Calculated properties

The (100) facet of BaHfWN4 in P2_1/m, no. 11 (d_slab = 10.8 Å) was studied in PET-OMAD-S (machine-learned potential), where its γ_surf equals 1.0 J/m2.